Computed values

With HSE06, we obtain for BaSr2MgSi2O8 (space group P-3m1) a computed minimum direct energy gap of 6.84 eV and a computed band gap including spin-orbit coupling of 6.66 eV.
With HSE06, we obtain for RbSeO2Cl (space group P21/m) a computed minimum direct energy gap of 3.09 eV and a computed band gap including spin-orbit coupling of 3.09 eV.